Simulation summary

magnesium oxide, N–vacancy defect pair (N<sub>O</sub>–Va<sub>O</sub>), charge +2, spin 1/2, about C2 symmetry, nucleus: Mg with 5 O at 2.08 to 2.13 Å and 1 N at 2.22 Å, 2.22 Å from the atom with the most spin, mean of 2 alike
functional: PBEsol on HSE06 geometries
remark: the sign means little, as η is near 1
²⁵Mg NQCC: 1.38 MHz